TASK run on Si-site C near the boundary between SiO₂ and polar-face 4H-SiC, amorphous SiO₂ on 4H-SiC(000-1) (C face), interface no. 2, 1.3 Å from the interface into the SiO₂, site with 4 O nearest neighbours (remark: one site in one model; a metastable level in HSE06; includes a wider rearrangement of the stack; involves a charge that breaks a bond of the interface's own; the same calculation in HSE06 missed its lab check) finished: ε(-1/-2) − E_VBM, 4H-SiC = 2.20 eV